Simulation summary

Q: What does r²SCAN+rVV10 give for a heterostructure of monolayer PtSe2 on polar monolayer CuBiP2Se6 (√3×√3 on 1×1, 30° twist, polar layer lattice-matched by strain, its polarization P directed away from PtSe2, contact at its Cu-free surface) (remark: not checked against measurements)?
A: The PtSe2 conduction band edge position versus the vacuum level outside the polar layer's bottom surface is -3.997 eV.